Computed values

crystal, case, theory, remark, result
gas-phase reaction Ru(EtCp)(dmpd) + Si(NH2)4 → Ru(dmpd)(NH2) + Si(NH2)3(cyclo[C(CH2CH3)CHCHCHCH]), "second reactant: a molecular model of an amino group; surface modeled: silicon nitride; dmpd: 2,4-dimethylpentadienyl", ωB97M-V//ωB97X-D3(BJ), not checked against measurements, enthalpy change from reactants to products at 298 K 312.5 kJ/mol; free enthalpy of reaction ΔrG at 100 °C and 1 bar 292.1 kJ/mol; free enthalpy of reaction ΔrG at 200 °C and 1 bar 287.2 kJ/mol; free enthalpy of reaction ΔrG at 300 °C and 1 bar 282.3 kJ/mol; free enthalpy of reaction ΔrG at 400 °C and 1 bar 277.6 kJ/mol
vapor-phase conversion of Ta(CH3O)5 and Zn(C2H5)2 into Ta(C2H5)(CH3O)4 and Zn(C2H5)(CH3O) by exchange of ligands, -, PW6B95-D3(BJ)//ωB97X-D3(BJ), not checked against measurements, enthalpy change from reactants to products at 298 K 74.3 kJ/mol
the gas-phase ligand exchange SiF4 + GeH4 → SiHF3 + GeH3F, -, PW6B95-D3(BJ)//ωB97X-D3(BJ), not checked against measurements, enthalpy change from reactants to products at 298 K 87.3 kJ/mol
reaction of In(CH3)2(OH) with H2O to form In(CH3)(OH)2 and CH4 in the gas phase, -, CCSD(T)//ωB97X-D3(BJ), -, enthalpy change from reactants to products at 298 K -53.6 kJ/mol
vapor-phase conversion of Al(CH3)2Cl and SiF4 into Al(CH3)ClF and SiF3CH3 by exchange of ligands, -, PW6B95-D3(BJ)//ωB97X-D3(BJ), not checked against measurements, enthalpy change from reactants to products at 298 K -57.4 kJ/mol
reaction of SiH2I2 with H2O2 to form SiHI2OOH and H2 in the gas phase, -, PW6B95-D3(BJ)//ωB97X-D3(BJ), -, enthalpy change from reactants to products at 298 K -77.9 kJ/mol
gas-phase ligand transfer SiH[N(CH3)2]3 + Zn(C2H5)2 → Si(CH2CH3)[N(CH3)2]3 + ZnH(C2H5), -, r2SCAN-D4//ωB97X-D3(BJ), not checked against measurements, enthalpy change from reactants to products at 298 K -26.3 kJ/mol
reaction of SiHCl2NH2 with NH3 to form SiHCl(NH2)2 and HCl in the gas phase, -, ωB97M-V//ωB97X-D3(BJ), -, enthalpy change from reactants to products at 298 K 24.8 kJ/mol; free enthalpy of reaction ΔrG at 100 °C and 1 bar 28.0 kJ/mol; free enthalpy of reaction ΔrG at 200 °C and 1 bar 28.5 kJ/mol; free enthalpy of reaction ΔrG at 300 °C and 1 bar 28.8 kJ/mol; free enthalpy of reaction ΔrG at 400 °C and 1 bar 28.9 kJ/mol
gas-phase protolysis Mo((CH3)3CN)2Cl2 + HCOOH → Mo((CH3)3CN)2(HCOO)Cl + HCl, -, ωB97M-V//ωB97X-D3(BJ), this method missed its lab check on transition metals' reaction enthalpies, enthalpy change from reactants to products at 298 K 17.5 kJ/mol; free enthalpy of reaction ΔrG at 100 °C and 1 bar 27.1 kJ/mol; free enthalpy of reaction ΔrG at 200 °C and 1 bar 29.8 kJ/mol; free enthalpy of reaction ΔrG at 300 °C and 1 bar 32.3 kJ/mol; free enthalpy of reaction ΔrG at 400 °C and 1 bar 34.8 kJ/mol
vapor-phase oxidative addition (OA) step Ru(CO)3 + HBr → RuHBr(CO)3, -, CCSD(T)//ωB97X-D3(BJ), the same calculation in ωB97M-V missed its lab check on transition metals' reaction enthalpies, enthalpy change from reactants to products at 298 K -227.0 kJ/mol
vapor-phase oxidative addition (OA) step CoH(PF3)3 + Si2H6 → CoH(SiH3)2(PF3)3, -, r2SCAN-D4//ωB97X-D3(BJ), the same calculation in ωB97M-V missed its lab check on transition metals' reaction enthalpies, enthalpy change from reactants to products at 298 K -164.9 kJ/mol
gas-phase oxidative addition Rh(C2H4)Cp + SiHCl3 → RhH(SiCl3)(C2H4)Cp, -, PW6B95-D3(BJ)//ωB97X-D3(BJ), the same calculation in ωB97M-V missed its lab check on transition metals' reaction enthalpies, enthalpy change from reactants to products at 298 K -199.5 kJ/mol
gas-phase abstraction Ru(C2H5)Cp(CO)2 + F → Ru(CH3CH)Cp(CO)2 + HF, -, PBE0-D3(BJ)//ωB97X-D3(BJ), the same calculation in ωB97M-V missed its lab check on transition metals' reaction enthalpies, enthalpy change from reactants to products at 298 K -160.6 kJ/mol
gas-phase protolysis SiH(CH3)3 + CH3C(O)OH → Si(CH3)3(OC(CH3)(O)) + H2, -, PBE0-D3(BJ)//ωB97X-D3(BJ), -, enthalpy change from reactants to products at 298 K -88.7 kJ/mol
reaction of Ga(OH)F2 with H2O to form Ga(OH)2F and HF in the gas phase, -, r2SCAN-D4//ωB97X-D3(BJ), -, enthalpy change from reactants to products at 298 K 21.3 kJ/mol
reaction of Al(CH3)2Cl with PH3 to form Al(CH3)(PH2)Cl and CH4 in the gas phase, -, CCSD(T)//ωB97X-D3(BJ), -, enthalpy change from reactants to products at 298 K -44.7 kJ/mol
gas-phase ligand exchange Hf(N(CH3)2)3Cp + Zn(C2H5)2 → Hf(N(CH3)2)2(C2H5)Cp + Zn(N(CH3)2)(C2H5), -, r2SCAN-D4//ωB97X-D3(BJ), not checked against measurements, enthalpy change from reactants to products at 298 K 64.8 kJ/mol
the gas-phase protolysis Rh(CH2CHCH2)(CO)2 + CH3SH → Rh(CH3S)(CO)2 + CH3CHCH2, -, r2SCAN-D4//ωB97X-D3(BJ), the same calculation in ωB97M-V missed its lab check on transition metals' reaction enthalpies, enthalpy change from reactants to products at 298 K 31.6 kJ/mol
vapor-phase oxidative addition (OA) step Mo(C6H6)(CO)2 + HCl → MoH(C6H6)Cl(CO)2, -, PW6B95-D3(BJ)//ωB97X-D3(BJ), the same calculation in ωB97M-V missed its lab check on transition metals' reaction enthalpies; the path may end in a higher isomer of the product, enthalpy change from reactants to products at 298 K -146.6 kJ/mol
vapor-phase conversion of WH2(O)Cl2 and BH3 into WH3(O)Cl and BH2Cl by exchange of ligands, -, ωB97M-V//ωB97X-D3(BJ), not checked against measurements, enthalpy change from reactants to products at 298 K -1.4 kJ/mol; free enthalpy of reaction ΔrG at 100 °C and 1 bar -7.5 kJ/mol; free enthalpy of reaction ΔrG at 200 °C and 1 bar -9.0 kJ/mol; free enthalpy of reaction ΔrG at 300 °C and 1 bar -10.6 kJ/mol; free enthalpy of reaction ΔrG at 400 °C and 1 bar -12.1 kJ/mol
the gas-phase protolysis Sn(CH3)4 + HBr → Sn(CH3)3Br + CH4, -, CCSD(T)//ωB97X-D3(BJ), -, enthalpy change from reactants to products at 298 K -138.9 kJ/mol
formation of Nb(CH3)3Cl and CH3Cl from Nb(CH3)3Cl2 and CH3 via gas-phase abstraction, -, ωB97M-V//ωB97X-D3(BJ), this method missed its lab check on transition metals' reaction enthalpies, enthalpy change from reactants to products at 298 K 9.4 kJ/mol; free enthalpy of reaction ΔrG at 100 °C and 1 bar -4.7 kJ/mol; free enthalpy of reaction ΔrG at 200 °C and 1 bar -8.7 kJ/mol; free enthalpy of reaction ΔrG at 300 °C and 1 bar -12.6 kJ/mol; free enthalpy of reaction ΔrG at 400 °C and 1 bar -16.4 kJ/mol
vapor-phase oxidative addition (OA) step NiCl2 + N2H4 → Ni(NH2)2Cl2, -, PW6B95-D3(BJ)//ωB97X-D3(BJ) (ωB97X-V for some structures), "the same calculation in ωB97M-V missed its lab check on transition metals' reaction enthalpies; spin-contaminated; a species has a lower, rearranged form; the path may end in a higher isomer of the product", enthalpy change from reactants to products at 298 K 39.6 kJ/mol
reaction of SiF3OCH3 with CH3OH to form SiF2(OCH3)2 and HF in the gas phase, -, PBE0-D3(BJ)//ωB97X-D3(BJ), -, enthalpy change from reactants to products at 298 K 29.7 kJ/mol
reaction of RuOF4 with H2O2 to form RuO(OOH)F3 and HF in the gas phase, -, ωB97M-V//ωB97X-D3(BJ), this method missed its lab check on transition metals' reaction enthalpies, enthalpy change from reactants to products at 298 K -56.1 kJ/mol; free enthalpy of reaction ΔrG at 100 °C and 1 bar -51.5 kJ/mol; free enthalpy of reaction ΔrG at 200 °C and 1 bar -50.5 kJ/mol; free enthalpy of reaction ΔrG at 300 °C and 1 bar -49.6 kJ/mol; free enthalpy of reaction ΔrG at 400 °C and 1 bar -48.9 kJ/mol
gas-phase insertion pathway from ReCl5 + SiCl2 to Re(SiCl3)Cl4, -, ωB97M-V//ωB97X-D3(BJ), this method missed its lab check on transition metals' reaction enthalpies; strong spin-orbit coupling is left out; an atom bridges the metal and another atom in the product, enthalpy change from reactants to products at 298 K -182.5 kJ/mol; free enthalpy of reaction ΔrG at 100 °C and 1 bar -118.6 kJ/mol; free enthalpy of reaction ΔrG at 200 °C and 1 bar -100.7 kJ/mol; free enthalpy of reaction ΔrG at 300 °C and 1 bar -82.8 kJ/mol; free enthalpy of reaction ΔrG at 400 °C and 1 bar -65.0 kJ/mol
formation of MoI3 and SiCl3I from MoI4 and SiCl3 via gas-phase abstraction, -, PW6B95-D3(BJ)//ωB97X-D3(BJ), the same calculation in ωB97M-V missed its lab check on transition metals' reaction enthalpies, enthalpy change from reactants to products at 298 K -67.7 kJ/mol
formation of ZrF3 and SiCl3F from ZrF4 and SiCl3 via gas-phase abstraction, -, r2SCAN-D4//ωB97X-D3(BJ), the same calculation in ωB97M-V missed its lab check on transition metals' reaction enthalpies, enthalpy change from reactants to products at 298 K 22.9 kJ/mol
the gas-phase protolysis Ru(acac)2(CO)2 + H2O2 → Ru(acac)(OOH)(CO)2 + Hacac, "Hacac: acetylacetone (enol), acac: acetylacetonate", PBE0-D3(BJ)//ωB97X-D3(BJ), the same calculation in ωB97M-V missed its lab check on transition metals' reaction enthalpies, enthalpy change from reactants to products at 298 K 81.9 kJ/mol
reaction of Zn(C2H5)(NH2) with NH3 to form Zn(NH2)2 and C2H6 in the gas phase, -, PW6B95-D3(BJ)//ωB97X-D3(BJ), -, enthalpy change from reactants to products at 298 K -41.3 kJ/mol
gas-phase reaction between Sb(N(CH3)2)3 and BH3 that forms SbH(N(CH3)2)2 and BH2N(CH3)2, -, PBE0-D3(BJ)//ωB97X-D3(BJ), not checked against measurements, enthalpy change from reactants to products at 298 K -157.6 kJ/mol
reaction of Al(CH3)2F with HF to form Al(CH3)F2 and CH4 in the gas phase, -, PW6B95-D3(BJ)//ωB97X-D3(BJ), -, enthalpy change from reactants to products at 298 K -187.5 kJ/mol